Simulation summary

Task: estimate the r²SCAN result for orthorhombic La3Y2Sc4Ga6 (space group No. 22).
Answer: cell volume per atom 25.3 A^3/atom